First-principles data

Ni2PdCu3P6 (#148) | HSE | calculated band gap 0.00 eV
Pb2Ge2SeTe3 (R-3m) | B3LYP | calculated band gap 1.05 eV
rutile tin(IV) oxide | LC-ωPBE | calculated band gap 8.43 eV; vs measured: band gap 3.6 eV (tetragonal)
BaPtGe3 (#42) | GGA-PBEsol | calculated band gap 0.00 eV
CuNiSi4 (R-3m) | r²SCAN | calculated band gap 0.00 eV
ordered Sn0.2Si0.8 (#119) | HSE | calculated band gap 0.73 eV
BaCuSbSe3 (#11) | HSE | calculated band gap 1.42 eV
Fe3CoS4 (#121) | GAM | calculated band gap 0.00 eV
Ag4S5O (#5) | r²SCAN | calculated band gap 0.00 eV
ordered Sn0.125Si0.875 (#115), biaxially strained by +2.4% in the (001) plane, cell otherwise fixed | GGA-PBEsol | calculated band gap 0.18 eV
zinc-blende GaN (F-43m), +2.25% uniaxial strain along [111], other dimensions held | revPBE0 | calculated band gap 3.49 eV; vs measured: unstrained GaN (zincblende, F-43m): band gap 3.3 eV (0 K, direct)
AuIn3Sb2Te2 (#115) | r2SCAN0 | calculated band gap 0.82 eV
TiAuAl (#216), constrained to the HfAuAl lattice | rSCAN | calculated band gap 0.72 eV
Ag4SnBi (F-43m) | HISS | calculated band gap 0.00 eV
zinc-blende aluminium nitride | r²SCAN | calculated band gap 3.94 eV; vs measured: band gap 5.34 eV (zinc blende, indirect)
RbC2O2 (C2/m), on the lattice of CsC2O2 | r²SCAN | calculated band gap 3.11 eV
TiSn (#194) | vdW-DF-C09 | calculated band gap 0.00 eV
LiHg2AlSe4 (#82), +2% biaxial strain parallel to (110) | rSCAN | calculated band gap 1.23 eV
Y2ScInN4 (#99) | GGA-PBEsol | calculated band gap 0.34 eV
AlCl2I (C2/m) | CAM-B3LYP | calculated band gap 7.66 eV
MgCuInS3 (#8) | optPBE-vdW | calculated band gap 0.51 eV
KNbO3 (Amm2), +1.6% biaxial strain in the (010) plane, other dimensions held | HSE | calculated band gap 3.49 eV
CsRb2Au3As2 (#166) | HSE | calculated band gap 1.77 eV
B1 indium mononitride | optPBE-vdW | calculated band gap 0.00 eV; vs measured: InN (wurtzite, P63mc): band gap 0.67 eV (300 K)